Crystal	Symmetry	Case	Method	Surface formation energy [J m-2]
hexagonal Mg2PdAl	P63/mmc, no. 194	(0001) surface, 8.6 Å thick film	PBEsol	0.90